With r²SCAN+rVV10 with HSE06 band edges, we obtain for a cubic PbS(100)/monoclinic Li3TaO4(001) heterostructure a VBO (film relative to the substrate) of 2.82 eV and a CBO (film relative to the substrate) of -2.90 eV.
With r²SCAN+rVV10 with HSE06 band edges, we obtain for a cubic KCl(100)/cubic Ge(100) heterostructure a VBO (film relative to the substrate) of -3.95 eV and a CBO (film relative to the substrate) of 1.97 eV.
With r²SCAN+rVV10 with HSE06 band edges, we obtain for Fm-3m ZrO2(110) on Pmc21 AlGaN2(100) [wurtzite (11-20)] a VBO (film relative to the substrate) of -1.60 eV and a CBO (film relative to the substrate) of -0.995 eV.
With r²SCAN+rVV10 with HSE06 band edges, we obtain for a cubic Xe(110)/cubic InP(110) heterostructure a VBO (film relative to the substrate) of -3.01 eV and a CBO (film relative to the substrate) of 2.58 eV.
With r²SCAN+rVV10 with HSE06 band edges, we obtain for P-43n Ag3PO4(100) on Ibam SiSe2(010) a VBO (film relative to the substrate) of 0.524 eV and a CBO (film relative to the substrate) of -0.364 eV.
Calculations on a tetragonal BaTe3(101)/rhombohedral RbPrSe2(0001) heterostructure, coincidence cell 3 with r²SCAN+rVV10 with HSE06 band edges (remark: 4f levels left out) yield a VBO (film relative to the substrate) of -0.236 eV and a CBO (film relative to the substrate) of -1.37 eV.
With r²SCAN+rVV10 with HSE06 band edges, we obtain for a tetragonal Si3Ge(110) [diamond structure (100)]/SiO2(001) [P4_32_12] heterostructure a VBO (film relative to the substrate) of 4.08 eV and a CBO (film relative to the substrate) of -2.69 eV.
With r²SCAN+rVV10 with HSE06 band edges, we obtain for Pbca PdSe2(001) on Pnma LaLuO3(100) a VBO (film relative to the substrate) of 2.16 eV.
With r²SCAN+rVV10 with HSE06 band edges, we obtain for a cubic TbNiSb(110)/cubic GaAs(110) heterostructure (remark: 4f levels left out) a VBO (film relative to the substrate) of 0.230 eV and a CBO (film relative to the substrate) of -0.628 eV.
Calculations on F-43m ZnTe(110) on R-3m NaScO2(10-14) with r²SCAN+rVV10 with HSE06 band edges yield a VBO (film relative to the substrate) of 1.70 eV and a CBO (film relative to the substrate) of -2.06 eV.
Calculations on a cubic ZnGa2O4(111)/rhombohedral CuInO2(01-12) heterostructure with r²SCAN+rVV10 with HSE06 band edges yield a VBO (film relative to the substrate) of -2.20 eV and a CBO (film relative to the substrate) of 0.533 eV.
Calculations on an orthorhombic GeAsSe(001)/cubic LiCl(100) heterostructure with r²SCAN+rVV10 with HSE06 band edges yield a VBO (film relative to the substrate) of 1.67 eV and a CBO (film relative to the substrate) of -3.94 eV.
Calculations on P-3m1 La2O3(0001) on R-3m NaErS2(0001) with r²SCAN+rVV10 with HSE06 band edges (remark: 4f levels left out) yield a VBO (film relative to the substrate) of -1.60 eV and a CBO (film relative to the substrate) of 0.537 eV.
Calculations on a C54 RuAl2(001)/cubic HgF2(111) heterostructure with r²SCAN+rVV10 with HSE06 band edges yield a VBO (film relative to the substrate) of 2.79 eV and a CBO (film relative to the substrate) of 0.898 eV.
With r²SCAN+rVV10 with HSE06 band edges, we obtain for a cubic CsPbBr3(110)/hexagonal WSe2(0001) heterostructure a VBO (film relative to the substrate) of -0.118 eV and a CBO (film relative to the substrate) of -0.511 eV.
With r²SCAN+rVV10 with HSE06 band edges, we obtain for Fd-3m MgAl2O4(100) on Fd-3m Si(100), fit 2 a VBO (film relative to the substrate) of -4.32 eV and a CBO (film relative to the substrate) of 1.84 eV.